Simulation summary

r2SCAN+rVV10 run on In2O3 in the amorphous state, reaction In-O + H2S → In-SH + H-O of one molecule with one In-O bond, in the reaction product formed at one typical 2.14 Å bond, where the attacked In had 6 O ligands and the departing O bound 3 In at 100° and 118° to that bond (remark: a learned potential made the glass; other bonds change too; the molecule falls apart with no barrier; the attacked bond doesn't fully break) finished: In–O distance for the scissile bond (attacked to departing atom) = 2.31 Å, distance from the molecule-derived S to the attacked In site = 2.45 Å, d(S_molecule–H_transferred) = 3.02 Å, distance between the leaving-group oxygen and the transferring hydrogen = 0.97 Å